Calculated properties

Crystal  System  Method  Remark  Reaction energy (from the separated reactants to the adsorbed products) [eV]
bare (110) face of molybdenum  reaction Ru(C6H6)(chd) → Ru(C6H6)* + chd* (Ru(C6H6)(chd) = (benzene)(1,3-cyclohexadiene)ruthenium), supercell area of 1.12 nm²  rev-vdW-DF2//r2SCAN+rVV10  not checked against measurements  -4.65